With r2SCAN+rVV10, we obtain for Pnnm In4Se3(010) on P-4m2 AlInP2(001) [zincblende (100)] a work per unit area to separate the interface into two free surfaces of 0.42 J m-2, a d_min (film–substrate) of 2.67 Å and an interfacial dipole energy of 0.01 eV.